DFT results

r²SCAN+rVV10 run on Rb2NaYbBr6 (Fm-3m) finished: average volume of rubidium atoms by Bader partitioning = 32.4 Å³, average volume of sodium atoms by Bader partitioning = 8.6 Å³, average volume of ytterbium atoms by Bader partitioning = 14.2 Å³, average volume of bromine atoms by Bader partitioning = 41.8 Å³